Benchmark for columbite-type FeTa2O6

Density. Calculations give 8.16 g/cm³ with r²SCAN+U. Experiment gives 8.2 g/cm³ (ferrotantalite, orthorhombic, specific gravity of mineral) and 7.95 g/cm³ (ferrotantalite, mineral).